Simulation summary

- HF₂⁻-induced splitting of Si(GeH₃)(SiH₃)(OH)-GeH₃ (SiGe model cluster) at its Si–Ge bond under aqueous conditions, 3 additional explicit water molecules, 1 M etchant, associative mechanism: LC-ωPBE-D3(BJ)/SMD//B3LYP-D4 (remark: this method missed its lab check; no saddle was found, so a constrained structure stands in for it) ΔG‡(TS2) with respect to the separated reactants for Si–Ge bond scission at 25 °C 81.8 kJ mol⁻¹
- neutral Si–N hydrolysis of Si(OH)₃-NHSiH₃ (Si3N4 cluster model) in water, in neat water with 4 additional explicit waters, associative route: ωB97M-V/SMD//B3LYP-D4 (remark: this method missed its lab check; in ωB97M-V/SMD it lies below a neighboring minimum, so is no barrier from that side) G_rel of the 2nd TS (H transfer, 25 °C, reference: reactants at infinite separation) 85.0 kJ mol⁻¹, Gibbs free energy of TS3 (2 H transfers) relative to the separated reactants at 25 °C 83.5 kJ mol⁻¹
- cleavage of the Si–O bond by H₃PO₄ in water for the Si(OH)F₂-OSiH₃ cluster model of SiO₂, 4 additional explicit water molecules, 1 M etchant, associative mechanism: PBE0-D3(BJ)/SMD//B3LYP-D4 (remark: this method missed its lab check; in ωB97M-V/SMD it lies below a neighboring minimum, so is no barrier from that side) G_rel of the 2nd TS (H transfer, 25 °C, reference: reactants at infinite separation) 34.8 kJ mol⁻¹
- aqueous cleavage of the Si-Sb bond of SiH2(OH)-SbH2 (a cluster model of antimony-doped silicon) by F⁻ with NH4⁺, associative mechanism, 3 additional explicit waters, preformed etchant complex at 1 mol/L: r2SCAN-D4/SMD//B3LYP-D4 (remark: this method missed its lab check; in ωB97M-V/SMD it lies below a neighboring minimum, so is no barrier from that side) ΔG‡(TS2) with respect to the separated reactants for Si–Sb bond scission at 25 °C 21.3 kJ mol⁻¹
- the aqueous cleavage of the Si-Si bond of Si(SiH3)(SnH3)(OH)-SiH3 (a cluster model of SiGeSn) by HF2⁻, 3 further explicit waters, etchant at 1 mol/L, associative path: LC-ωPBE-D3(BJ)/SMD//B3LYP-D4 (remark: this method missed its lab check; no saddle was found, so a constrained structure stands in for it) Gibbs free energy ΔG at 25 °C of the second transition state, in which the Si–Si bond breaks, referenced to infinitely separated reactants 91.0 kJ mol⁻¹
- cleavage of the B–O bond in the borosilicate glass model cluster B(OH)₂-OSi(OH)₃ by aqueous HF, 2 additional explicit water molecules, 1 M etchant, associative mechanism: LC-ωPBE-D3(BJ)/SMD//B3LYP-D4 (remark: this method missed its lab check; in ωB97M-V/SMD it lies below a neighboring minimum, so is no barrier from that side) G_rel of the 2nd TS (H transfer, 25 °C, reference: reactants at infinite separation) 33.6 kJ mol⁻¹
- H₃O⁺-assisted cleavage of the Ga–N bond by HF in water for the Ga(OH)₂(H₂O)-NHGa(OH)₂(H₂O) cluster model of GaN, explicit solvation by 3 extra waters, 1 molar etchant in preassociated form, bond from metal to entering group formed first: LC-ωPBE-D3(BJ)/SMD//B3LYP-D4 (remark: this method missed its lab check; no saddle was found, so a constrained structure stands in for it; includes the metal's uptake of water; the metal may hold too few waters; forms with a further bridge, which can be much lower, were left out) ΔG‡(TS2) with respect to the separated reactants for Ga–N bond scission at 25 °C 7.2 kJ mol⁻¹
- attack by H₂O₂, with retention of its O–O bond, that ruptures the Sc–O bond of a Sc(OH)₂(H₂O)-OSc(OH)₂(H₂O) cluster representing Sc₂O₃ in aqueous medium, 3 extra explicit H2O, [etchant] = 1 M, incoming ligand coordinates to the metal first: ωB97M-V/SMD//B3LYP-D4 (remark: this method missed its lab check; in ωB97M-V/SMD it lies below a neighboring minimum, so is no barrier from that side; includes the metal's uptake of water; the metal may hold too few waters; forms with a further bridge, which can be much lower, were left out) G_rel of the 2nd TS (H transfer, 25 °C, reference: reactants at infinite separation) -86.1 kJ mol⁻¹
- the aqueous cleavage of the B-O bond of BF2-OSi(OH)3 (a cluster model of borosilicate glass) by H3PO4, 3 further explicit waters, etchant at 1 mol/L, associative path: ωB97M-V/SMD//B3LYP-D4 (remark: this method missed its lab check; no saddle was found, so a constrained structure stands in for it) ΔG(TS2, B–O cleavage + H transfer) vs. separated reactants at 25 °C 44.7 kJ mol⁻¹
- the aqueous cleavage of the Si-H bond of SiH(NH2)2-H (a cluster model of hydrogen-rich nitride or polysilazane) by water, 3 further explicit waters, in pure water, associative path: PBE0-D3(BJ)/SMD//B3LYP-D4 (remark: this method missed its lab check; in ωB97M-V/SMD it lies below a neighboring minimum, so is no barrier from that side) G(TS2, 2 H transfers) − G(separated reactants) at 25 °C 38.9 kJ mol⁻¹
- the aqueous cleavage of the Si-N bond of Si(NHSiH3)2(NH2)-NHSiH3 (a cluster model of silicon nitride) by F⁻ with NH4⁺, 3 further explicit waters, etchant at 1 mol/L, its parts already together, associative path: PBE0-D3(BJ)/SMD//B3LYP-D4 (remark: this method missed its lab check; in ωB97M-V/SMD it lies below a neighboring minimum, so is no barrier from that side) G_rel of the 2nd TS (H transfer, 25 °C, reference: reactants at infinite separation) 30.1 kJ mol⁻¹
- the aqueous cleavage of the Ge-O bond of GeH(SiH3)2-OH (a cluster model of SiGe) by HCl, 3 further explicit waters, etchant at 1 mol/L, its parts already together, associative path: r2SCAN-D4/SMD//B3LYP-D4 (remark: this method missed its lab check; no saddle was found, so a constrained structure stands in for it) ΔG‡(TS2) with respect to the separated reactants for Ge–O bond scission at 25 °C 2.4 kJ mol⁻¹
- the aqueous cleavage of the Sn-O bond of SnF3-OSi(OH)3 (a cluster model of a silicate of Sn) by HF with H3O⁺, 3 further explicit waters, etchant at 1 mol/L, its parts already together, a path on which the metal first binds the new group: ωB97M-V/SMD//B3LYP-D4 (remark: this method missed its lab check; in ωB97M-V/SMD it lies below a neighboring minimum, so is no barrier from that side; includes the metal's uptake of water; the metal may hold too few waters; forms with a further bridge, which can be much lower, were left out) G_rel of the 2nd TS (H transfer, 25 °C, reference: reactants at infinite separation) -101.5 kJ mol⁻¹
- aqueous cleavage of the Si-O bond of Si(SiH3)3-OH (a cluster model of silicon) by F⁻, 3 additional explicit water molecules, 1 M etchant, associative mechanism: ωB97M-V/C-PCM//B3LYP-D4 (remark: this method missed its lab check; in ωB97M-V/SMD it lies below a neighboring minimum, so is no barrier from that side) Gibbs free energy of TS2 (Si–O bond cleavage with 2 H transfers) relative to the separated reactants at 25 °C 77.1 kJ mol⁻¹
- silicon oxidation by aqueous H₂O₂ in the cluster approximation (Si-Si bond of SiF₃-SiH₂OH), multistep oxidation in 1 M etchant with 3 extra explicit solvent waters: DLPNO-CCSD(T)/CBS//B3LYP-D4 plus ωB97M-V/SMD solvation (remark: this method missed its lab check; in ωB97M-V/SMD it lies below a neighboring minimum, so is no barrier from that side) G_rel of the 2nd TS (H transfer, 25 °C, reference: reactants at infinite separation) 33.6 kJ mol⁻¹
- the aqueous cleavage of the Hf-O bond of Hf(OH)3-OHf(OH)3 (a cluster model of HfO2) by HF2⁻, no further explicit waters, etchant at 1 mol/L, a path on which the metal first binds the new group: ωB97M-V/C-PCM//B3LYP-D4 (remark: this method missed its lab check; includes the metal's uptake of water; the metal may hold too few waters; with so few waters the separated reactants lie too high, so the etchant seems too reactive; forms with a further bridge, which can be much lower, were left out) Gibbs free energy of TS2 (Hf–F bond formation) relative to the separated reactants at 25 °C -67.5 kJ mol⁻¹, free energy of intermediate 2, with the bond unbroken and a new non-aqua ligand on the metal centre, relative to the isolated reactants at 25 °C -159.3 kJ mol⁻¹, ΔG(TS3, H transfer) vs. separated reactants at 25 °C -101.2 kJ mol⁻¹
- H₃O⁺-assisted cleavage of the Si–N bond of Si(NHSiH₃)F₂-NHSiH₃ (a Si3N4 model cluster) by H₃PO₄ in water, associative mechanism, 3 additional explicit waters, preformed etchant complex at 1 mol/L: LC-ωPBE-D3(BJ)/SMD//B3LYP-D4 (remark: this method missed its lab check; the vibrations don't confirm a saddle) ΔG‡(TS2) with respect to the separated reactants for Si–N bond scission at 25 °C 16.0 kJ mol⁻¹
- aqueous cleavage of the Si-C bond of SiF3-C≡CH (a cluster model of a low-k film, as made or after a plasma) by water, in neat water with 3 additional explicit waters, associative route: ωB97M-V/SMD//B3LYP-D4 (remark: this method missed its lab check; in ωB97M-V/SMD it lies below a neighboring minimum, so is no barrier from that side) G_rel of the 2nd TS (H transfer, 25 °C, reference: reactants at infinite separation) 3.4 kJ mol⁻¹
- aqueous cleavage of the Ti-N bond of Ti(OH)3-NHTi(OH)3 (a cluster model of the oxidised surface of a nitride of Ti) by acetic acid, 3 extra explicit H2O, [etchant] = 1 M, incoming ligand coordinates to the metal first: ωB97M-V/C-PCM//B3LYP-D4 (remark: this method missed its lab check; no saddle was found, so a constrained structure stands in for it; includes the metal's uptake of water; the metal may hold too few waters; forms with a further bridge, which can be much lower, were left out) ΔG‡(TS2) with respect to the separated reactants for Ti–N bond scission at 25 °C -36.9 kJ mol⁻¹
- Si-O bond cleavage in Si(OH)₃-OH by HF in aqueous solution, 6 additional explicit water molecules, 1 M etchant, associative mechanism: r2SCAN-D4/SMD//B3LYP-D4 (remark: this method missed its lab check; in ωB97M-V/SMD it lies below a neighboring minimum, so is no barrier from that side) G_rel of the 2nd TS (H transfer, 25 °C, reference: reactants at infinite separation) 23.9 kJ mol⁻¹
- Ge-Ge bond cleavage in Ge(GeH₃)(OH)F-GeH₃ (a cluster model of germanium) by HF₂⁻ in aqueous solution, 3 additional explicit water molecules, 1 M etchant, associative mechanism: LC-ωPBE-D3(BJ)/SMD//B3LYP-D4 (remark: this method missed its lab check; no saddle was found, so a constrained structure stands in for it) Gibbs free energy ΔG at 25 °C of the second transition state, in which the Ge–Ge bond breaks, referenced to infinitely separated reactants 145.4 kJ mol⁻¹
- cleavage of the Si–Ge bond by aqueous F⁻ in the SiH₂(OH)-Ge(SiH₃)₃ cluster model of SiGe, 3 additional explicit water molecules, 1 M etchant, associative mechanism: ωB97M-V/C-PCM//B3LYP-D4 (remark: this method missed its lab check; no saddle was found, so a constrained structure stands in for it; in ωB97M-V/SMD it lies below a neighboring minimum, so is no barrier from that side) ΔG‡(TS2) with respect to the separated reactants for Si–Ge bond scission at 25 °C 11.6 kJ mol⁻¹
- aqueous cleavage of the Si-Ge bond of SiH-Ge at a corner of a ten-atom cage cut from silicon and capped with H, as on a (111) face, with Si elsewhere (a cluster model of SiGe) by HF2⁻, 3 additional explicit water molecules, 1 M etchant, associative mechanism: ωB97M-V/C-PCM//B3LYP-D4 (remark: this method missed its lab check; no saddle was found, so a constrained structure stands in for it) ΔG‡(TS2) with respect to the separated reactants for Si–Ge bond scission at 25 °C 90.7 kJ mol⁻¹
- wet-etch step in which OH⁻(aq) breaks the Si-Si bond of Si(OH)₃-Si(GeH₃)₃ (cluster model of SiGe), 3 additional explicit water molecules, 1 M etchant, associative mechanism: ωB97M-V/C-PCM//B3LYP-D4 (remark: this method missed its lab check; in ωB97M-V/SMD it lies below a neighboring minimum, so is no barrier from that side) Gibbs free energy ΔG at 25 °C of the second transition state, in which the Si–Si bond breaks, referenced to infinitely separated reactants -3.0 kJ mol⁻¹
- the aqueous cleavage of the Si-F bond of Si(SiH3)3-F (a cluster model of silicon after a halogen's etch) by water, 2 further explicit waters, in pure water, associative path: PBE0-D3(BJ)/SMD//B3LYP-D4 (remark: this method missed its lab check; in ωB97M-V/SMD it lies below a neighboring minimum, so is no barrier from that side) G_rel of the 2nd TS (H transfer, 25 °C, reference: reactants at infinite separation) 69.8 kJ mol⁻¹
- the aqueous cleavage of the Ta-O bond of TaO(OH)2-OTaO(OH)2 (a cluster model of Ta2O5) by two HF, 3 further explicit waters, etchant at 1 mol/L, its parts already together, a path on which the metal first binds the new group: LC-ωPBE-D3(BJ)/SMD//B3LYP-D4 (remark: this method missed its lab check; includes the metal's uptake of water; the metal may hold too few waters; forms with a further bridge, which can be much lower, were left out) Gibbs free energy of TS2 (Ta–F bond formation with H transfer) relative to the separated reactants at 25 °C -105.1 kJ mol⁻¹, free energy of intermediate 2, with the bond unbroken and a new non-aqua ligand on the metal centre, relative to the isolated reactants at 25 °C -174.8 kJ mol⁻¹, Gibbs free energy of TS3 (2 H transfers) relative to the separated reactants at 25 °C -113.3 kJ mol⁻¹
- aqueous cleavage of the Si-N bond of the silicon oxynitride cluster model Si(OSiH₃)(NH₂)₂-NHSiH₃ by HF with H₃PO₄, associative mechanism, 3 additional explicit waters, preformed etchant complex at 1 mol/L: r2SCAN-D4/SMD//B3LYP-D4 (remark: this method missed its lab check; in ωB97M-V/SMD it lies below a neighboring minimum, so is no barrier from that side) G_rel of the 2nd TS (H transfer, 25 °C, reference: reactants at infinite separation) -59.8 kJ mol⁻¹
- Ge-Ge bond cleavage in Ge(GeH₃)₂(OH)-GeH₃ (a cluster model of germanium) by NH₂O⁻ in aqueous solution, 3 additional explicit water molecules, 1 M etchant, associative mechanism: LC-ωPBE-D3(BJ)/SMD//B3LYP-D4 (remark: this method missed its lab check; no saddle was found, so a constrained structure stands in for it) Gibbs free energy ΔG at 25 °C of the second transition state, in which the Ge–Ge bond breaks, referenced to infinitely separated reactants 77.9 kJ mol⁻¹
- aqueous cleavage of the Si-P bond of SiH2(OH)-PH2 (a cluster model of phosphorus-doped silicon) by acid hydrolysis with H3O⁺, adduct-free direct pathway, 1 M etchant, 3 added explicit waters: ωB97M-V/SMD//B3LYP-D4 (remark: this method missed its lab check; no saddle was found, so a constrained structure stands in for it; probably too high, as the hydronium must stay beside the bond) Gibbs energy of the second transition state relative to the separated reactants (Si-O forms, Si-P breaks and H transfer, 25 °C) 63.8 kJ/mol
- Si–O bond-breaking reaction of the SiO₂ model cluster Si(OSiH₃)₂(OH)-OH with HF and H₃PO₄ in water, associative mechanism, 3 additional explicit waters, preformed etchant complex at 1 mol/L: r2SCAN-D4/SMD//B3LYP-D4 (remark: this method missed its lab check; in ωB97M-V/SMD it lies below a neighboring minimum, so is no barrier from that side) G_rel of the 2nd TS (H transfer, 25 °C, reference: reactants at infinite separation) 17.8 kJ mol⁻¹
- water attack on cluster-modeled SiGe (Ge(SiH₃)(OH)₂-SiH₃) with Ge-Si bond rupture in aqueous solution, +6 explicit H2O, pure H2O, direct, no adduct: LC-ωPBE-D3(BJ)/SMD//B3LYP-D4 (remark: this method missed its lab check; in ωB97M-V/SMD it lies below a neighboring minimum, so is no barrier from that side) G(TS2, 2 H transfers) − G(separated reactants) at 25 °C 147.3 kJ mol⁻¹
- neutral Si–N hydrolysis of SiF₃-NHSiH₃ (Si3N4 cluster model) in water, in neat water with 4 additional explicit waters, associative route: LC-ωPBE-D3(BJ)/SMD//B3LYP-D4 (remark: this method missed its lab check; in ωB97M-V/SMD it lies below a neighboring minimum, so is no barrier from that side) G_rel of the 2nd TS (H transfer, 25 °C, reference: reactants at infinite separation) 3.4 kJ mol⁻¹